First-principles data

Task: estimate the RPBE result for a single Cu adatom at an A step (with a square microfacet), with In in every second site of its edge, of Cu(111) (remark: the same calculation in r2SCAN+rVV10 missed its lab check on barriers; the adatom is metastable, as it's lower once it enters or rearranges the surface; the added element's arrangement is assumed).
Answer: hopping barrier on the upper terrace 0.052 eV, hopping barrier along the step's foot 0.262 eV, barrier for descending the step by a hop, from its upper edge 0.453 eV, Ehrlich-Schwoebel barrier by a hop (descent saddle less terrace saddle) 0.322 eV, barrier for descending the step by exchange, from its upper edge 0.180 eV and Ehrlich-Schwoebel barrier by exchange (descent saddle less terrace saddle) 0.049 eV

Q: What does B2GP-PLYP-D3(BJ)//ωB97X-D3(BJ) give for the gas-phase dissociative electron attachment e⁻ + Rh(MeCp)(cod) → Rh(cod) + MeCp⁻ (cod: 1,5-cyclooctadiene) (remark: not checked against measurements)?
A: The thermochemical threshold energy at 0 K is 2.65 eV.

Q: What does ωB97X-D3(BJ) give for gas-phase CH3CH2I oxidative addition at the iridium center of [Ir(acac)(CO)2] affording [Ir(C2H5)(acac)I(CO)2] (acac: acetylacetonate)?
A: The Hirshfeld charge on the Ir in the first reactant is 0.09 e, the C-I distance (reacting bond in the second reactant) is 2.13 Å, the C-I Mayer bond order (reacting bond in the second reactant) is 1.03 and the Hirshfeld charge on the C at the reaction site in the second reactant is -0.08 e.

Q: What does r2SCAN give for an ordered alloy with Mn on 1 of 8 Al sites in AlN (P63mc, hexagonal) (wurtzite structure, neutral Al7MnN8 cell of symmetry P3m1, in shear on (10-10) along [-12-10], other stresses relaxed)?
A: The strain normal to the plane (at 1.4% shear strain) is 0.1 %, the strain normal to the plane (at 3.5% shear strain) is 0.3 %, the strain normal to the plane (at 7% shear strain) is 0.6 %, the strain normal to the plane (at 10.5% shear strain) is 1.1 %, the strain normal to the plane (at 14% shear strain) is 1.6 % and the strain normal to the plane (at 17.5% shear strain) is 2.2 %.

Q: What does DD-PBE0 on HSE06 geometries give for the Ga vacancy (VGa) in GaN (charge -1, spin 1, about Cs symmetry, nucleus: Ga with 4 N at 1.92 to 1.95 Å, 1.93 Å from the atom with the most spin, mean of 2 alike) (remark: the isotropic part lacks core polarization)?
A: The isotropic ⁶⁹Ga hyperfine coupling a is -46.4 MHz and the axial ⁶⁹Ga hyperfine coupling b (A∥ = a + 2b) is 1.63 MHz.

Q: What does r²SCAN+rVV10 give for the reaction N-H* + WF6 → N-WF5* + HF at a full inhibitor layer of acetic acid (bound by AcOH + NH2* → C2H3O2* + NH3; 4.3 per nm²), less one molecule per cell, on amorphous Si3N4 with 4.3 NH2 and 4.3 NH per nm² (1.16 nm² cell) (remark: not checked against measurements; its edge-sharing tetrahedra may be unusually reactive; one patch of a glass that a learned potential made; the slab has a lower form)?
A: The transition-state energy (relative to the separated reactants) is 0.40 eV, the activation barrier (from the adsorbed state) is 1.24 eV, the shift of the transition-state energy by the inhibitor (inhibited less uninhibited surface, each at its best site) is 0.84 eV, the reaction energy (from the separated reactants to the adsorbed products) is -0.88 eV and the reaction energy (from the separated reactants to the separated products) is -0.17 eV.

Task: estimate the HISS result for the O-site Cl dopant in amorphous InGaZnO (In/Ga/Zn = 1/4/1) (at an O site originally bonded to Ga at 1.83 Å, Ga at 1.92 Å, Ga at 2.15 Å, Fermi level at the conduction band minimum, against ½Cl2 and ½O2) (remark: a learned potential made the glass; not checked against measurements; one site in one model; includes a lasting rearrangement of the glass).
Answer: formation energy (charge -1) 3.70 eV

Q: What does rev-vdW-DF2 give for an ordered monolayer of the phosphonic acid C4H11O3P (R-PO(OH)2 → RPO3* + H2, R = butyl) on bare TiN(100) (4.48 molecules per nm², 2 per cell) (remark: not checked against measurements)?
A: The reaction energy per molecule (from the uncoated surface and the gas, negative if favourable) is -2.83 eV, the reaction energy per area (from the uncoated surface and the gas, negative if favourable) is -12.7 eV/nm² and the work function of the uncoated surface is 3.19 eV.

Task: estimate the PBEsol on r²SCAN+rVV10 geometries result for a suspended 5-cation-layer-thick membrane cut parallel to the (110) plane of polar orthorhombic HfO2 (Pmn2_1) (indexed on a 3.4 × 5.1 × 3.8 Å cell, with 2 H2O taken up on each face per 47 Å² cell) (remark: the same calculation in r2SCAN+rVV10 missed its lab check).
Answer: surface energy (mean of both faces, relative to the crystal and free H2O at 0 K) 0.32 J/m² and energy change from the bare film (per H2O taken up, negative if favorable) -1.480 eV

Task: estimate the binary-encounter-Bethe (BEB) theory on Hartree-Fock orbitals with an ωB97M-V threshold result for gaseous AlMe2(PH3) (name: dimethyl(phosphine)aluminium) (remark: not checked against measurements).
Answer: total electron-impact ionization cross section at 50 eV 14.7 Å², total electron-impact ionization cross section at 70 eV 14.8 Å², total electron-impact ionization cross section at 100 eV 13.8 Å², total electron-impact ionization cross section at 200 eV 10.3 Å², total electron-impact ionization cross section at 500 eV 5.75 Å² and total electron-impact ionization cross section at 1000 eV 3.42 Å²

Q: What does LAK on r²SCAN geometries give for an In atom (neighbours O at 2.08, 2.09, 2.16, 2.18 and 2.45 Å; nearest metal Ga at 3.08 Å; 5.64 Å from the defect) at an O vacancy (charge +1; the missing O was bonded to 1 In, 1 Ga and 1 Zn; nearest metals In at 2.3 Å, Zn at 2.3 Å, Ga at 2.6 Å, Zn at 3.2 Å and Ga at 3.6 Å) in amorphous InGaZnO_x (In/Ga/Zn molar ratio 1/3/2) (remark: not checked against measurements; a learned potential made the glass; it may ionize in a larger cell; the isotropic part lacks core polarization; this form is never the stable one in HSE06)?
A: The isotropic ¹¹⁵In hyperfine coupling is 107 MHz, the principal ¹¹⁵In hyperfine value (smallest in size) is 107 MHz, the principal ¹¹⁵In hyperfine value (middle in size) is 107 MHz and the principal ¹¹⁵In hyperfine value (largest in size) is 108 MHz.

Task: estimate the r²SCAN + T-matrix and Boltzmann transport result for a Ru-on-C substitution (RuC) in 4H-SiC (4H polytype, quasi-cubic (k) C site, neutral, 1e20 defects/cm³) (remark: this method missed its lab check).
Answer: mean phonon-defect scattering rate from the mass change alone (2 THz) 0.90 ns⁻¹, mean phonon-defect scattering rate from the mass change alone (3 THz) 6.5 ns⁻¹, mean phonon-defect scattering rate from the mass change alone (4 THz) 40 ns⁻¹, mean phonon-defect scattering rate from the mass change alone (6 THz) 370 ns⁻¹, mean phonon-defect scattering rate from the mass change alone (8 THz) 90 ns⁻¹ and mean phonon-defect scattering rate from the mass change alone (12 THz) 73 ns⁻¹